- CuMg5O6 (No. 12), absolute temperature 600 K: r2SCAN frequency below which heat is carried in 100 nm grains (50%) 135 cm-1, frequency below which heat is carried in 100 nm grains (90%) 423 cm-1
- CaMg6ZnO8 (No. 123), absolute temperature 600 K: r2SCAN frequency below which heat is carried in 100 nm grains (50%) 119 cm-1, frequency below which heat is carried in 100 nm grains (90%) 418 cm-1
- YSc3O6 (P21/m), at 300 K: r2SCAN frequency below which heat is carried in 100 nm grains (50%) 127 cm-1, frequency below which heat is carried in 100 nm grains (90%) 289 cm-1
- Pr2TiO5 (No. 62), absolute temperature 600 K: r2SCAN frequency below which heat is carried in 100 nm grains (50%) 67 cm-1, frequency below which heat is carried in 100 nm grains (90%) 326 cm-1
- angelellite (Fe4O3(AsO4)2), absolute temperature 300 K: r²SCAN+U frequency below which heat is carried in 100 nm grains (50%) 85 cm-1, frequency below which heat is carried in 100 nm grains (90%) 227 cm-1
- ScCrTeO6 (No. 163), absolute temperature 600 K: r²SCAN+U frequency below which heat is carried in 100 nm grains (50%) 108 cm-1, frequency below which heat is carried in 100 nm grains (90%) 284 cm-1
- BiInS3 (No. 11), absolute temperature 300 K: r²SCAN+rVV10 frequency below which heat is carried in 100 nm grains (50%) 43 cm-1, frequency below which heat is carried in 100 nm grains (90%) 167 cm-1
- K4HgSb2 (No. 166), absolute temperature 300 K: r²SCAN+rVV10 frequency below which heat is carried in 100 nm grains (50%) 26 cm-1, frequency below which heat is carried in 100 nm grains (90%) 68 cm-1